3.0 HF/nm² adsorbed on hydroxylated monoclinic ZrO$_{2}$($\bar{1}$11) with an initial bridging-OH coverage of 4.5 nm⁻², 1.33 nm² cell; r2SCAN+rVV10 (remark: a rebuilt layer, which a real surface needn't reach; from a provisional projection); back-bond strength as mean ICOHP before modification, O–Zr bonds that stay intact at surface O bonding to 1 added H: -4.12 eV; ICOHP_avg,after of retained O–Zr back bonds for surface O coordinated by 1 added H: -2.87 eV